Compound	Symmetry	Case	Method	Remark	Result
intermetallic BaSrCa2Sn2	Pmn21	-	DFT-HSE06	-	crystal density 4.075 g/cm³; mean NN distance 3.343 Å; unit cell dimension a 5.243 Å; cell length b 8.682 Å; lattice parameter c 9.712 Å; average bond length from Ba to its 16 closest atoms 4.059 Å
LiAgCl2	I-42d	neutral Li-on-Ag antisite, 32-atom cell, from the pure elements	DFT-PBEsol	-	formation enthalpy -2.89 eV
Mn2CoAl	P4mm	(110) surface, 8.0 Å film	DFT-PBEsol	doubtful	work function Φ 4.87 eV
strontium lead oxide (SrPb3O4)	Pm-3m	-	RPA@r2SCAN	-	heat of formation -1.54 eV/atom
ordered Cd0.75Zn0.25Te	Pm	neutral Cd vacancy (site 1 of 3), 32-atom cell, from the pure elements	DFT-PBEsol	-	formation enthalpy 2.32 eV
InGeS3	-	Te substituting for S in a sheet, 4.17% Te	HISS	doubtful	ionization potential 7.11 eV
barium titanium tin oxide (Ba2TiSnO6)	Fm-3m	-	DFT-r2SCAN	-	mean atomic volume 13.4 Å^3/atom
SnGeSi4N8	I-4	neutral Ge-on-Si antisite, 28-atom cell, from the pure elements	r2SCAN+rVV10	-	formation enthalpy 2.56 eV
intermetallic Ti2Nb	I4/mmm	-	DFT-r2SCAN	-	electronic DOS in a window of about ±0.2 eV centered on the Fermi energy 1.654 states/eV per atom; mean carrier speed at the Fermi energy 2.829 10⁵ m/s
AlIn2As2Sb	Cm	(010) slab, 10.8 Å film	DFT-HSE06	-	surface energy 0.52 J/m^2
intermetallic ScPt6Zn	P4/mmm	Hg incorporated on the Zn sublattice, 1 in 4	DFT-HSE06	-	ΔE_sub 1.61 eV
orthorhombic PtSi	-	-	DFT (LDA)	-	electronic DOS in a window of about ±0.2 eV centered on the Fermi energy 0.244 states/eV per atom
Li2H8AsPC2O6	P21	-	DFT-PBEsol	-	me* 0.63 mₑ
intermetallic V2Pd5	C2/c	(001) slab, 10.5 Å film	DFT-HSE06	doubtful: it includes the strain energy of another functional's geometry	surface energy 1.55 J/m^2
intermetallic Pd5Zn	P4/mmm	-	DFT-r2SCAN	-	calculated Eg 0.00 eV
Y2CBr2	R-3m	sheet, 1 layer	r2SCAN+D3(BJ)-ATM	-	CBM depth below vacuum 4.67 eV
intermetallic NiAl	P-3m1	In incorporated on the Al sublattice (next to 9 Al and 3 Ni), 1 in 27	TM	doubtful: it includes the strain energy of another functional's geometry	ΔE_sub 1.23 eV
strontium zinc aluminum silicide (Sr4Zn2AlSi5)	P-6m2	Ga incorporated on the Zn sublattice, 1 in 6	DFT-r2SCAN	-	average distance from the impurity site to the 3 nearest atoms 2.437 Å; lattice volume change on a per-atom basis -0.109 %
intermetallic SrEu3Mg4Bi8	Amm2	-	HSEsol	-	largest single-site spin moment (m_max) 6.995 μB
Zn4HgS2Te3	Cm	(010) slab, 6.2 Å film	DFT-PBEsol	-	ionization potential 5.37 eV
intermetallic MgZrZn2	-	(110) thin film, about 9 Å thick, with In for the outermost Mg	DFT-r2SCAN	-	electronic DOS in a window of about ±0.2 eV centered on the Fermi energy 0.595 states/eV per atom
Sc3Ni8In	P3m1	neutral Ni vacancy (site 1 of 4), 36-atom cell	r2SCAN+rVV10	-	electronic DOS in a window of about ±0.4 eV centered on the Fermi energy 0.772 states/eV per atom
GaIn3Te3Se	-	2D form	vdW-DF-cx	doubtful: it includes the strain energy of another functional's geometry	enthalpy of mixing from the two-dimensional end members In3GaSe4 and In3GaTe4 of the same structure type 20.58 meV per atom
titanium hafnium tantalum selenide (TiHf2TaSe8)	P2/m	-	vdW-DF2	-	heat of formation -1.12 eV/atom
lead zirconium titanium oxide (Pb2ZrTiO6)	Cm	H incorporated on the O sublattice (next to 2 Zr), 1 in 18	optPBE-vdW	doubtful	net spin magnetisation per cell 0.110 μB; largest single-site spin moment (m_max) 0.178 μB
hexagonal GeO2	-	vanadium incorporated on the Ge sublattice, 1 in 9	vdW-DF-cx	-	net spin magnetisation per cell 0.999 μB; largest single-site spin moment (m_max) 0.873 μB
intermetallic Ti3TaAl8	Amm2	-	DFT-r2SCAN	-	unit cell dimension a 7.968 Å; cell length b 3.908 Å; lattice parameter c 12.13 Å
ordered Zr2Ge0.5Si0.5	P4/mcc	neutral Kr interstitial, 24-atom cell	HSE12s	-	electronic DOS in a window of about ±0.4 eV centered on the Fermi energy 0.395 states/eV per atom
SiGe	R3	neutral Ge vacancy (next to 2 Ge and 2 Si), 32-atom cell, Ge-rich	DFT-r2SCAN	-	formation enthalpy 1.85 eV
BaSrAl4O8	P1	-	DFT-PBEsol	-	bulk modulus B0 81 GPa
scandium carbide (Sc3C)	R-3m	neutral C vacancy, 36-atom cell	DFT-r2SCAN	-	electronic DOS in a window of about ±0.4 eV centered on the Fermi energy 1.158 states/eV per atom
intermetallic SrCa2MgAu4	R-3m	(10-10) slab, 5.7 Å film	DFT-r2SCAN	-	mean NN distance 2.890 Å; extent of the slab's atomic coordinates along the surface normal 5.599 Å; shortest interatomic contact 2.687 Å